Simulation summary

A Ti–S defect pair (Ti_Al–S_N) in AlN (charge +1, spin 1/2, about Cs symmetry, nucleus: Ti with 4 N at 1.91 to 2.38 Å and 1 S at 2.36 Å, part of the defect and with the most spin) was studied in HSE06 (remark: transition-metal guests' couplings missed their lab check; much of the isotropic part may be the PAW potential's error; the orbital term is left out, and may be large), where its isotropic ⁴⁷Ti hyperfine coupling a equals 38.5 MHz.
Within HSE06, a vacancy–Ti defect pair (v_Ga–Ti_Ga) in β-Ga2O3 [C2/m] (charge +1, spin 1/2, on the Ga site with 4 O at a mean 1.84 Å and the Ga site with 4 O at a mean 1.84 Å, about C2 symmetry, nucleus: Ti with 6 O at 1.86 to 2.05 Å, part of the defect, 3.67 Å from the atom with the most spin) (remark: transition-metal guests' couplings missed their lab check; the ground state is unsure; may be spin-contaminated) is found to have an isotropic ⁴⁷Ti hyperfine coupling a of -3.92 MHz and an axial ⁴⁷Ti hyperfine coupling b (A∥ = a + 2b) of 0.34 MHz.
An Ag dopant on a Ti site in rutile (TiO2) (charge 0, spin 1/2, about D2h symmetry, nucleus: Ti with 6 O at 1.90 to 2.01 Å, 3.6 Å from the atom with the most spin, mean of 4 alike) was studied in HSE06 (remark: hardly checked against measurements for such a metal; this charge is never the stable one), where its isotropic ⁴⁷Ti hyperfine coupling a equals -0.25 MHz and its axial ⁴⁷Ti hyperfine coupling b (A∥ = a + 2b) equals -0.64 MHz.
A Ti–Si defect pair (Ti_Si–Si_N) in beta-Si3N4 [P6_3/m] (charge +3, spin 1, on the N site with 3 Si at a mean 1.74 Å, about Cs symmetry, nucleus: Ti with 6 N at 2.47 to 2.61 Å and 3 Si at 2.71 to 2.80 Å, part of the defect and with the most spin) was studied in PBEsol on HSE06 geometries (remark: transition-metal guests' couplings missed their lab check; much of the isotropic part may be the PAW potential's error; the orbital term is left out, and may be large), where its isotropic ⁴⁷Ti hyperfine coupling a equals 14.0 MHz.
A Ti–Al defect pair (Ti_Hf–Al_Si) in HfSiO4 [I4_1/amd] (charge 0, spin 1/2, about Cs symmetry, nucleus: Ti with 8 O at 1.93 to 2.31 Å, part of the defect, 2.12 Å from the atom with the most spin) was studied in r²SCAN on HSE06 geometries (remark: transition-metal guests' couplings missed their lab check; in a test radical the isotropic part was over 25% off the all-electron value), where its isotropic ⁴⁷Ti hyperfine coupling a equals 4.24 MHz and its axial ⁴⁷Ti hyperfine coupling b (A∥ = a + 2b) equals -0.14 MHz.
An Y–Ti defect pair (Y_Zr–Ti_Hf) in ordered Hf0.5Zr0.5O2 [Pc] (polar orthorhombic phase, Hf and Zr in alternate (001) planes, charge 0, spin 1/2, about C1 symmetry, nucleus: Ti with 7 O at 1.93 to 2.29 Å, part of the defect, 2.03 Å from the atom with the most spin) was studied in PBEsol on HSE06 geometries (remark: transition-metal guests' couplings missed their lab check; a lower, rearranged state exists; much of the isotropic part may be the PAW potential's error; the orbital term is left out, and may be large), where its isotropic ⁴⁷Ti hyperfine coupling a equals 3.27 MHz.